Computed values

We ran r2SCAN+rVV10 on adsorption of HBr on fluorinated wurtzite ZnO(0001) carrying 5.6 bridging F per square nanometre (coverage 0.92 per nm², reacted: split into Br (on Zn) and H (on O), 1 Br-H bond opened) (remark: the slab has an unscreened polarization field) and found that its net Bader charge on the adsorbate's original atoms is 0.05 e and its vacuum level shift on adsorption is 0.16 eV. When an O vacancy holding one H in amorphous Sn-Zn oxide (Sn:Zn = 2:1) (charge +1, with H bonded to Sn at 1.76 Å, Sn at 2.31 Å, and 2.55 Å from the nearest O) is calculated with r²SCAN (remark: a learned potential made the glass; this method's wavenumbers just missed their lab check), the highest harmonic wavenumber of H is 1622 cm-1 and the Bader charge of H is -0.40 e. When an anatase TiO2 supercell of 16 formula units with 2 Y and 1 Mo substituting for Ti (lowest in energy of the arrangements tried, cell shape and volume relaxed, space group P1) is calculated with PBEsol (remark: not checked against measurements), the calculated band gap is 2.08 eV. When C on O's site near the interface of amorphous HfO2 on amorphous InGaZnO4 (0.9 Å into the amorphous InGaZnO4 from interface 1) is calculated with HSE06 (remark: one site in one model; shallow levels aren't counted; includes a wider rearrangement of the stack; its depth differs with its charge), the stable charge with the Fermi level at the VBM of amorphous InGaZnO4 is 6 e and the stable charge with the Fermi level at the CBM of amorphous InGaZnO4 is 4 e. When the ligand transfer O* + Hacnac → O-H* + acnac* (acnac = 4-iminopent-2-en-2-olate), which hands acnac to a top Si atom (originally bonded to 4 O) on a-SiO2, 1.4 free OH per square nanometre (simulation cell with a 1.45 nm² cross-section parallel to the surface) is calculated with RPBE//r2SCAN+rVV10 (remark: not checked against measurements; a higher saddle may lie on the way; another Si also takes a fifth neighbour, which the equation doesn't show; one patch of a glass that a learned potential made; the barrier may be largely the molecule's release from another site; the site is in a strained three-membered ring; the surface is metastable, as it has a lower form), the activation barrier (from the adsorbed state) is 1.87 eV, the transition-state energy (relative to the separated reactants) is 0.98 eV and the reverse barrier is 0.71 eV. When diffusion of the pair of substitutional Sb and a vacancy on Si sites along the (011) twin boundary in C54 TiSi2 (a, b, c in order of increasing length) is calculated with r²SCAN (remark: not checked against measurements), the segregation energy from the same defect in bulk TiSi2 (negative if bound) is -0.96 eV. We ran r²SCAN on an In atom (bonded to 5 O; to 6 O without the defect; 2.33 Å from the defect) at an O vacancy (charge +2; the missing O was bonded to 1 In and 2 Ga; nearest metals Ga at 2.1 Å, Ga at 2.2 Å, In at 2.3 Å, Ga at 3.2 Å and In at 3.5 Å) in a-In-Ga-O (cation ratio In:Ga = 2:1) (remark: such values missed their lab check, which had only other elements; a learned potential made the glass) and found that its quadrupole coupling C_Q of ¹¹⁵In is 319 MHz and its field-gradient asymmetry η is 0.70. When Cl at a substitutional site (Cl_C) in diamond (carbon) (M_tot = 2 μ_B at q = -1, M_tot = 1 μ_B at q = -2) is calculated with HSE06 (remark: such values missed their lab check), the relaxation energy (charge -1, from the geometry of charge -2) is 0.18 eV, the Huang Rhys factor (charge -1, from the geometry of charge -2) is 2.4, the effective phonon energy (charge -1, along the -1/-2 configuration coordinate) is 73 meV, the relaxation energy (charge -2, from the geometry of charge -1) is 0.18 eV, the Huang Rhys factor (charge -2, from the geometry of charge -1) is 2.4 and the effective phonon energy (charge -2, along the -1/-2 configuration coordinate) is 76 meV. When an ordered monolayer of the carboxylic acid C7H6O2 (R-COOH → RCOO* + H*, R = phenyl, H* on a surface anion) on clean GaN(10-10) surface (surface density 2.43 molecules per nm², 2 in each cell) is calculated with rev-vdW-DF2, the mean number of bonds to the surface is 2 per molecule and the mean bond length from the molecule's O to the surface's Ga is 1.99 Å. We ran r2SCAN+rVV10//rev-vdW-DF2 on the reaction Ir(EtCp)(chd)* → Ir(cyclo[CH2CHCHCHCHCH])(EtCp)* + H* on Ir(211) (chd: 1,3-cyclohexadiene) (remark: the same calculation in rev-vdW-DF2 missed its lab check; an adsorbate's ring lies on the surface, and has nearly left its metal; DFT didn't follow the whole path) and found that its activation barrier from the adsorbed reactant is 0.15 eV. We ran B3LYP-D4/C-PCM with no outer waters on [La(H2PO4)2(H2O)7]+ in water (tricapped trigonal prismatic, singlet, ligand bound by 2 phosphoryl O, protonated at phosphoryl O ×4; ligand, in any protonation state: phosphate) and found that its highest harmonic wavenumber is 3841 cm-1. When a surface N atom (bonded to 2 H and Al, and to Si of the adsorbate; 0.1 Å above the adsorbate-free surface's top heavy atom) beside the adsorbed product of the step N-H* + SiCl4 → N-SiCl3* + HCl on AlN(10-10), with one NH2 on each top Al and one H on each top N (coverage 1.08 per nm²) is calculated with r2SCAN+rVV10 (remark: the product may have lower forms), the bond length N-H is 1.02 Å, the bond length N-Al is 1.93 Å and the bond length N-Si (to the adsorbate) is 1.98 Å.